Calculated properties

| compound | symmetry | case | theory | remark | result |
|---|---|---|---|---|---|
| GaAl2N3 | P3m1 | +3% shear strain between [11-20] and [1-100] | PBEsol+D3 | doubtful | hole mass (harmonic mean over directions) 0.584 m_e |
| NaSrMnO3 | Cmce | - | r2SCAN meta-GGA | - | largest spin moment on one atom 3.630 μB |
| MnFe2 | C2/m | - | DFT (PBEsol) | - | magnetic moment 0.00 μB per atom |
| Nb2AsP | Pc | - | DFT (PBEsol) | - | theoretical band gap 0.00 eV |
| CoS | #129 | keeping the FeS lattice | LDA (VWN) | - | density of states within about 0.2 eV of the Fermi level 1.051 states/eV per atom; mean Fermi velocity 2.478 10⁵ m/s; spin polarisation near the Fermi level 18.16 %; largest spin moment on one atom 0.216 μB |
| VO2 | #136 | keeping the SnO2 lattice | TPSS | - | magnetic moment 0.33 μB per atom |
| In6AlAs7 | #119 | -1.5% [110] uniaxial strain | SevenNet-0 (machine-learned potential) | - | energy relative to the unstrained cell 0.823 meV/atom; uniaxial stress, positive in tension -0.601 GPa |
| CsSnI2Br perovskite | #123 | atomic ordering with Pmmm symmetry | SevenNet-0+D3(BJ) (machine-learned potential) | - | energy relative to the P4/mmm order 0.000 meV/atom |
| ordered CdS0.5Se0.5 | #24 | +2% (001) biaxial strain | DFT-LDA | - | electron effective mass 0.05 electron masses |
| Ge2N2O | #36 | +1.2% [001] uniaxial strain | DFT (PBE) | - | hole mass (harmonic mean over directions) 1.391 m_e; energy relative to the unstrained cell 1.337 meV/atom; uniaxial stress, positive in tension 2.725 GPa |
| ordered Ge0.25Si0.75O2 | #5 | -1% (001) biaxial strain | DFT (PBEsol) | - | theoretical smallest direct gap 4.785 eV |
| Co | Fm-3m | -1% uniaxial strain along [110] | EAM (force field) | - | energy relative to the unstrained cell 0.874 meV/atom; uniaxial stress, positive in tension -2.535 GPa |